Simulation summary

r2SCAN run on amorphous InGaZnO4 (cooled at 270 K/ps), O atom (bonded to 1 In, 1 Ga and 1 Zn; 3.26 Å from the defect) at an O vacancy (charge 0; the missing O was bonded to 2 In and 1 Zn; nearest metals Zn at 1.7 Å, In at 1.9 Å, In at 2.4 Å, Zn at 2.9 Å and Zn at 3.1 Å) (remark: such values missed their lab check; a learned potential made the glass) finished: NQCC C_Q for ¹⁷O = 5.89 MHz, asymmetry parameter of the nuclear quadrupole interaction = 0.31